Calculated properties

interstitial-type H defect near the boundary of non-crystalline ZrO$_{2}$ on non-crystalline Al$_{2}$O$_{3}$, 0.3 Å into the amorphous Al2O3 from interface 2, bonded to 1 O at charge +1, bonded to 2 Zr at charge -1, Fermi level at the VBM of amorphous ZrO2, against H2 molecules | r2SCAN meta-GGA (remark: one site in one model; its depth differs with its charge; not checked against measurements) | formation energy (charge +1) -2.24 eV
antiferrodistortive strontium titanium trioxide, substitutional tungsten on the titanium site, charge +1, spin 1/2, about C1 symmetry, nucleus: Ti with 6 O at 1.89 to 2.00 Å, 3.92 Å from the atom with the most spin | PBEsol on HSE06 geometries (remark: not checked against measurements; some of the distortion may be the host's own) | quadrupole coupling eQVzz/h of ⁴⁷Ti 9.20 MHz